{"compound": "AgYSSe", "space_group": "R-3m", "system": "P replacing S, 1 out of 8", "method": "GGA-PBEsol", "remark": "doubtful: the moment doesn't fit the electron count, so bands are partly filled on this k-mesh", "cell spin magnetic moment [μB]": 0.778, "highest spin moment of any atom [μB]": 0.233}
{"compound": "Ni3Ru4", "system": "film, in (100) orientation,, t_film ≈ 8 Å, surface ∥ parent {221}_cubic, outermost Ru → Ir", "method": "GGA-PBEsol", "calculated Eg [eV]": 0.00}